First-principles data

r²SCAN gives tetragonal NbPd4Pt4 (space group I4/mmm, #139) a formation energy of -0.38 eV/atom. r²SCAN+rVV10 gives the (20-1) surface of Mg8Al (space group C2/m) a surface energy of 0.80 J/m2. r²SCANh predicts that orthorhombic HfTi2N4 (space group Cmcm, #63) has a formation energy of -1.77 eV/atom. r²SCAN+rVV10 gives CaAgZn (space group C2/m) a volume of 21.4 Å³/atom. r²SCAN gives Th2Pd2Sb (space group P4/mbm) a volume of 24.0 Å³/atom. r²SCAN predicts that YbAl3(BO3)4 (space group R32) has a shear modulus of 83 GPa and a Young's modulus of 218 GPa. r²SCAN+rVV10 predicts that SnGe2O6 (space group Pbcn) has a volume of 9.9 Å³/atom. r²SCAN predicts that the (11-21) facet of hexagonal Hf4Al3 (space group P6/mmm, #191) has a surface energy of 2.09 J/m2. G0W0 from HSE06 with spin-orbit coupling gives trigonal Bi2Ge2S5 (space group P-3m1, #164) (start: HSE06) a calculated band gap of 0.82 eV. r²SCAN+rVV10 predicts that B in an interstitial position in tetragonal tantalum tetratelluride (space group P4/ncc, #130) has a binding energy of one added B atom of -1.87 eV, a volume that one added B atom takes up of 19.1 Å³ and a change of the cell's net moment with one B atom added of 0.00 μB. r²SCAN with spin-orbit coupling gives cubic Cd4Te3Se (space group P-43m, #215) a split-off energy of the valence edge in r2SCAN of 0.736 eV, a spin splitting at the valence edge in r2SCAN of 0.000 meV, a spin splitting at the conduction edge in r2SCAN of 0.000 meV, a linear coefficient of the conduction edge's spin splitting in r2SCAN of 0.00 eV Å and a share of Rashba's pattern in the conduction edge's spins in r2SCAN of 0.00 %. HSE06 predicts that tetragonal Li7VAs4 (space group P42/nmc, #137) has a calculated band gap of 1.17 eV. r²SCAN gives the (010) facet of triclinic AsTeS2 (space group P1, #1) a surface energy of 0.04 J/m2. r²SCAN gives tetragonal Mg36Ir17Au (space group P4/mmm, #123) a bulk modulus of 82 GPa. r²SCAN gives orthorhombic YMnGe (space group Pnma, #62) a formation energy of -0.71 eV/atom. r²SCAN gives a neutral N vacancy in cubic InGa12Al3N16 (space group I-43m, #217) (N-rich regime) a formation energy of 3.14 eV. r²SCAN+rVV10 gives orthorhombic BiSnO2Br (space group Cmcm, #63) a calculated band gap of 1.35 eV. r²SCAN gives tetragonal SnGeSi2 (space group I-42d, #122) a volume of 24.1 Å³/atom. r²SCAN+rVV10 gives tetragonal K2BeGeTe4 (space group I-42m, #121) a formation energy of -0.67 eV/atom. r²SCAN predicts that trigonal LaMgNi2Si2 (space group P-3m1, #164) has a magnetic moment of 0.00 μB/atom. HSE06 predicts that hexagonal Li2Ba5W3O15 (space group P63mc, #186) has a calculated least direct gap of 3.40 eV. a fit to the RPA's screening (on r²SCAN's bands) gives tetragonal Ba3Hf2O7 (space group I4/mmm, #139) an inverse range of the screening of 1.40 Å⁻¹. r²SCAN+rVV10 gives a neutral Bi vacancy in BiCuTe2 (space group P3m1) (Bi-rich) a formation energy of 0.94 eV. r²SCAN+rVV10 gives tetragonal AgMgInSe3 (space group P-4, #81) a density of 4.96 g/cm³, an energy above competing phases of 16 meV/atom and a cohesive energy of 3.43 eV/atom. r²SCAN predicts that arsenopyrite-type rhodium diantimonide has a shear modulus of 68 GPa and a Young's modulus of 171 GPa. r²SCAN predicts that the (110) facet of monoclinic Nb5In (space group C2/m, #12) has a surface energy of 2.15 J/m2. r²SCAN+rVV10 gives monoclinic Zr5S2 (space group C2/c, #15) a volume of 19.5 Å³/atom. r²SCAN+rVV10 predicts that the (110) facet of tetragonal zinc orthosilicate (space group I-42d, #122) has a surface energy of 1.29 J/m2. r²SCAN predicts that MnIr2 (space group Cm) has a spin polarisation of the current, negative for the minority spin of 0.00 %, a lowest plasma frequency of any direction of 2.06 eV, a highest plasma frequency of any direction of 4.56 eV, a resistivity times mean free path of 14.7 10⁻¹⁶ Ω m², a resistivity times mean free path, along the best axis of 9.8 10⁻¹⁶ Ω m² and a resistivity times mean free path, along the worst axis of 29.8 10⁻¹⁶ Ω m². HSE06 predicts that orthorhombic lead pyroantimonate (space group Ima2, #46) has a magnetic moment of 0.00 μB/atom. HSE06 predicts that Ga3O3N (space group R-3m) has a calculated band gap of 3.44 eV. r²SCAN predicts that tetragonal Y4Ga2O (space group I4/mmm, #139) has a volume of 23.1 Å³/atom.